Calculated properties

[rev-vdW-DF2 on r²SCAN+rVV10 geometries] SiO2 in non-crystalline form, one Ne atom, at one cell's bottleneck, in a ring of 7 Si and 7 O atoms, centred 2.26 Å from the nearest atom of the undisturbed glass, closest contact Ne to O 2.43 Å (remark: not checked against measurements; a learned potential made the glass): activation energy of permeability (peak of the lowest-barrier path across the glass, gas-phase reference) = 0.41 eV, overall diffusion barrier along the optimal minimum-energy path (MEP) through the glass, referenced to the lowest-energy site = 0.51 eV